DFT results

Compound; Space group; Functional; Result
Sr2Ir2AlSi; P4mm, no. 99; r2SCAN; DOS at EF 0.45 per eV per atom
ScMg14Ag; P4/mmm; r2SCAN; resistivity–mean free path product along the worst axis 20.5 ×10⁻¹⁶ Ω m²
Zr2Ru5Si2Sb; P4/mbm, no. 127; r2SCAN; "EFG Vzz (Sb) 8.12 ×10²¹ V/m²; Sb quadrupolar asymmetry parameter ηQ 0.00; magnitude of e²qQ/h at the Sb site 107 MHz; position of the highest-frequency peak in the antimony NQR spectrum 32.0 MHz"
Na14Ba14CaN6; Fm-3m, no. 225; r2SCAN; "C11 12.1 GPa; C12 5.2 GPa; C44 5.2 GPa"
La3Au4Zn4; Immm, no. 71; r2SCAN; "reflectance at a wavelength of 450 nm 53 %; reflectance at a wavelength of 550 nm 60 %; reflectance at a wavelength of 633 nm 63 %; reflectance at a wavelength of 650 nm 63 %"
PbFeNpO6; P-31c, no. 163; r2SCAN+U; mean atomic volume 14.8 Å^3/atom
CaTbCuSe3; Cmcm, no. 63; r2SCAN; electron band mass 0.68 mₑ
Co8Pd; I4/mmm, no. 139; r2SCAN; magnetization M 1.70 μB/atom
Zr4AlSn; I422, no. 97; r2SCAN; "interband part of Im ε(ω) at a photon energy of 0.5 eV 60; interband part of Im ε(ω) at a photon energy of 0.75 eV 35; interband part of Im ε(ω) at a photon energy of 1 eV 33; interband part of Im ε(ω) at a photon energy of 1.25 eV 21; interband part of Im ε(ω) at a photon energy of 1.5 eV 19; interband part of Im ε(ω) at a photon energy of 2 eV 19"
ZrMnCo2Ir2Al2; P-4m2, no. 115; r2SCAN; "net magnetization 0.53 T; DOS spin polarization at EF 81 %"
Fr4ZrSe4; I-42m, no. 121; r2SCAN+rVV10; electron band mass 0.45 mₑ
LaNi3Au2; P6/mmm, no. 191; r2SCAN; "plasma energy ħω_p 3.37 eV; Fermi velocity vF (rms) 3.27 ×10⁵ m/s; λ × ρ0 16.2 ×10⁻¹⁶ Ω m²; minimum plasma energy ħω_p 2.91 eV; largest principal plasma frequency 4.14 eV; ρ0λ along the best axis 12.4 ×10⁻¹⁶ Ω m²"
V2CoIrGe2; Pm, no. 6; r2SCAN shifted to the HSE06 gap; "computed energy difference ΔE (absorption onset minus band gap) 0.42 eV; optical absorption edge at 10 μm⁻¹ (direct transitions only) 2.08 eV; α at 589 nm (direct transitions only) 13 per μm; theoretical maximum power conversion efficiency of a 0.5 μm thick solar cell from direct absorption 22.6 %"
PbCuScS3; Cmcm; r2SCAN; "electron effective mass along the a axis 0.53 mₑ; electron effective mass me* along the b direction 0.82 mₑ; c-axis electron effective mass 1.2 mₑ"
Hf2Ni9Ge; P4/mmm, no. 123; r2SCAN; mean atomic volume 12.1 Å^3/atom
Au8AlGe2; Immm, no. 71; r2SCAN; "unscreened free-carrier plasma energy ħω_p 5.09 eV; lowest principal unscreened plasma frequency 4.18 eV; LSPR quality factor −ε′/ε″ (λ = 633 nm) 0.61; total solar absorptance of an opaque surface 27 %; T_lum (film thickness 10 nm) 20 %; hyperbolic bandwidth 0.00 eV"
Ac3US7; Cmcm, no. 63; r2SCAN+rVV10; "average Bader volume of Ac 24.8 Å³; average Bader volume of U 18.6 Å³; average Bader volume of S 32.1 Å³"
elpasolite Cs2KBiF6; -; r2SCAN; "modulus of rigidity (G) 15.1 GPa; modulus of elasticity in tension 39.4 GPa; Poisson's ratio σ 0.30; ρ_calc 4.73 g/cm^3; bulk modulus under hydrostatic loading 32.6 GPa; universal anisotropy index (5G_V/GR + KV/KR − 6) 1.6"
ScB3O6; C2, no. 5; r2SCAN; "convex hull distance ΔE_hull 42 meV atom⁻¹; E_coh per atom 6.84 eV per atom; ρ_calc 2.51 g/cm^3"
KTlSiSeS2; C2/m, no. 12; r2SCAN+rVV10; computed minimum direct band gap with spin-orbit coupling 2.42 eV
Cu(NH3)2Br; C2/c; r2SCAN+rVV10; C46 -0.8 GPa
C13H6O4S5; Cm, no. 8; r2SCAN+rVV10; "average Bader volume of C 10.3 Å³; average Bader volume of H 6.1 Å³; average Bader volume of O 16.8 Å³; average Bader volume of S 23.5 Å³"
V2CrPd6; Fmmm, no. 69; r2SCAN; "EFG Vzz (V) -1.83 ×10²¹ V/m²; V quadrupolar asymmetry parameter ηQ 0.17; magnitude of e²qQ/h at the V site 2.29 MHz; position of the highest-frequency peak in the vanadium NQR spectrum 0.490 MHz; EFG Vzz (Cr) 0.74 ×10²¹ V/m²; Cr quadrupolar asymmetry parameter ηQ 0.08"
KPb2InCl6; R3, no. 146; r2SCAN shifted to the HSE06 gap + SOC; "long-wavelength refractive index 2.03; ε_inf 4.10; refractive index at 589 nm 2.13; optical birefringence (λ → ∞) 0.012; Δn(589 nm) 0.004; reciprocal dispersive power 12"